DFT results

Calculations on Cu4NaS4 [P-3m1] with DFT (PBE) yield a formation energy of -0.38 eV atom⁻¹.

With DFT (PBEsol), we obtain for the Al overlayer separated from the (110) face of GaP by 3 silicon planes a log10 of the mid-gap state density of 13.38 per eV and cm² and a work of separation (WoS) of 2.36 J m-2.

Calculations on the (101) surface of ScLaSe3 [Pnma] with r²SCAN+rVV10 yield an ionization energy of 5.22 eV.

With Quantum ESPRESSO (PBE, equivalent core), we obtain for H–Si–NH–Si–F dimers at +1% strain a Si 2p XPS shift of the left-hand atom of 0.89 eV and a ΔEB(Si 2p) of the right atom of 1.77 eV.

With HSE06 hybrid DFT, we obtain for ZnRbCsO2 [Ima2] a computed smallest direct gap of 3.52 eV.

Calculations on AcBeGe [P-6m2] with r2SCAN meta-GGA yield a total magnetic moment per atom of 0.26 μB per atom.

With r²SCAN+rVV10, we obtain for AlLaN2 [P3121] a computed energy gap of 2.89 eV.

Calculations on the (120) surface of Ni4SiP [Pmn21] with PET-MAD (on structures that it relaxed, not DFT) yield a dissociative adsorption barrier of gas-phase H2 (MLIP, on MLIP-relaxed structures) of 0.00 eV and an energy barrier for H2(ads) dissociation from a machine learning force field (MLFF), with structures optimised by the same model of 0.07 eV.